Calculated properties

At the r²SCAN+D3(BJ)-ATM level, YInAlGaO6 (space group R3) ((0001) biaxial strain, ε = -0.5%) shows a calculated band gap of 3.55 eV.

At the PET-OMat-S (machine-learned potential) level, NiAs-type CoS (remark: without LO-TO splitting) shows a top optical phonon of 333 cm⁻¹.